Simulation summary

At the r2SCAN+rVV10 level, MoO2Cl2 adsorbed on a full inhibitor layer of butanethiol (bound by BuSH → C4H9S* + ½ H2; 6.1 per nm²), less one molecule per cell, on pristine Cu(111) (1.48 nm² cell) (remark: not checked against measurements; the inhibitors move aside, over an unknown barrier) shows a non-dissociative adsorption energy (negative if bound) of -1.29 eV.
According to rev-vdW-DF2//r2SCAN+rVV10, tetrakis(dimethylamido)titanium adsorbed on pristine Ru(0001) (1.01 nm² cell) (remark: this method missed its lab check on desorption; crowded by its periodic images) has a non-dissociative adsorption energy (negative if bound) of -3.02 eV.
At the rev-vdW-DF2//r2SCAN+rVV10 level, MoO2Cl2 adsorbed on a full inhibitor layer of 1,2-ethanedithiol (bound by ethanedithiol + OH* → C2H5S2* + H2O; 2.7 per nm²) on amorphous Al2O3 with 7.2 OH per 100 Å² of surface (1.11 nm² cell) (remark: not checked against measurements; includes a rearrangement of the surface; one patch of a glass that a learned potential made; the slab has a lower form) shows a non-dissociative adsorption energy (negative if bound) of -0.90 eV.
At the optB88-vdW//r2SCAN+rVV10 level, 1-octanethiol adsorbed on bare TiN(100) (1.78 nm² cell) (remark: not checked against measurements) shows a non-dissociative adsorption energy (negative if bound) of -1.56 eV.
According to optB88-vdW//r2SCAN+rVV10, (2,4-dimethylpentadienyl)(ethylcyclopentadienyl)ruthenium adsorbed on a full inhibitor layer of acetylacetone (enol) (bound by Hacac + NH2* → C5H7O2* + NH3; 3.4 per nm²) on amorphous Si3N4 with 4.3 NH2 and 4.3 NH per nm² (1.16 nm² cell) (remark: not checked against measurements; one patch of a glass that a learned potential made; the slab has a lower form) has a non-dissociative adsorption energy (negative if bound) of -0.94 eV.
At the rev-vdW-DF2//r2SCAN+rVV10 level, bis(acetylacetonato)dicarbonylruthenium adsorbed on a full inhibitor layer of (dimethylamino)trimethylsilane (bound by SiMe3(NMe2) + H* → SiC3H9* + C2H7N; 0.7 per nm²) on SiOCH, modeled as methylated amorphous SiO2 with 2.8 Si-CH3 and 1.4 OH per nm² (1.45 nm² cell) (remark: not checked against measurements; one patch of a glass that a learned potential made; the slab may have a lower form) shows a non-dissociative adsorption energy (negative if bound) of -0.90 eV.
According to HSE06-D3(BJ)//r2SCAN+rVV10, HfCl4 adsorbed on a full inhibitor layer of benzenethiol (bound by PhSH + OH* → C6H5S* + H2O; 4.2 per nm²) on amorphous HfO2 with 6.7 OH per 100 Å² of surface (1.19 nm² cell) (remark: not checked against measurements; includes a rearrangement of the surface; one patch of a glass that a learned potential made) has a non-dissociative adsorption energy (negative if bound) of -0.76 eV.
According to r2SCAN+rVV10, bis(cyclopentadienyl)dihydridomolybdenum adsorbed on a full inhibitor layer of bis(dimethylamino)dimethylsilane (bound by SiMe2(NMe2)2 → SiC4H12N* + C2H6N*; 1.3 per nm²) on pristine W(110) (1.48 nm² cell) (remark: not checked against measurements) has a non-dissociative adsorption energy (negative if bound) of -0.69 eV.
At the r2SCAN+rVV10 level, tricarbonyl(trimethylenemethane)ruthenium adsorbed on pristine Ir(111) (1.02 nm² cell) (remark: the adsorbed molecule has a nearly broken bond) shows a non-dissociative adsorption energy (negative if bound) of -3.61 eV.
According to r2SCAN+rVV10, trimethylgallium adsorbed on a full inhibitor layer of (dimethylamino)trimethylsilane (bound by SiMe3(NMe2) → SiC5H14N* + ½ H2; 2.0 per nm²), less one molecule per cell, on bare Mo(110) (1.54 nm² cell) (remark: not checked against measurements) has a non-dissociative adsorption energy (negative if bound) of -1.96 eV.
According to r2SCAN+rVV10, aniline adsorbed on a-MoO3 surface (4.1 OH nm⁻²) representing the native oxide of molybdenum (1.46 nm² cell) (remark: not checked against measurements; an electron probably moves on adsorption; one patch of a glass that a learned potential made; the adsorbed molecule is an ion) has a non-dissociative adsorption energy (negative if bound) of -1.13 eV.
At the rev-vdW-DF2//r2SCAN+rVV10 level, bis(ethylcyclopentadienyl)ruthenium adsorbed on a full inhibitor layer of ethanol (bound by EtOH + OH* → C2H5O* + H2O; 5.6 per nm²), less one molecule per cell, on Cu2O(100) with 5.6×10¹⁴ cm⁻² bridging OH (copper native oxide model) (1.43 nm² cell) (remark: not checked against measurements) shows a non-dissociative adsorption energy (negative if bound) of -0.58 eV.
At the RPBE//r2SCAN+rVV10 level, MoCl5 adsorbed on pristine C54-TiSi2(001) (1.57 nm² cell) (remark: not checked against measurements; the slab has a lower form) shows a non-dissociative adsorption energy (negative if bound) of -5.17 eV.
According to rev-vdW-DF2//r2SCAN+rVV10, MoO2Cl2 adsorbed on a full inhibitor layer of butanal (bound by butanal + H* → C4H9O*; 3.0 per nm²) on hydroxylated m-ZrO2(-111) with 4.5 bridging OH/nm² (1.33 nm² cell) (remark: not checked against measurements; it binds more strongly between the inhibitors) has a non-dissociative adsorption energy (negative if bound) of -1.07 eV.